Simulation summary

crystal & space group & theory & result \\
\hline
germanium dioxide & Fm$\bar{3}$m & RPBE & D(E) averaged from about 0.2 eV below to about 0.2 eV above E$_F$ 0.017 states/eV per atom \\
ScTa & P4/mmm & MACE-MPA-0 (machine-learned potential) & formation energy per atom 0.21 eV atom⁻¹ \\